Computed values

According to r2SCAN, Au2NiAl (#99) has a Fermi-level DOS projected onto Au 5d orbitals (per eV per Au atom) of 0.080, a Fermi-level DOS projected onto Ni 3d orbitals (per eV per Ni atom) of 0.51 and a Fermi-level DOS projected onto Al 3p orbitals (per eV per Al atom) of 0.24.

At the r2SCAN level, Sc2FeRh (#123) shows a Fermi-level DOS projected onto Sc 3d orbitals (per eV per Sc atom) of 0.50, a Fermi-level DOS projected onto Fe 3d orbitals (per eV per Fe atom) of 1.57 and a Fermi-level DOS projected onto Rh 4d orbitals (per eV per Rh atom) of 0.25.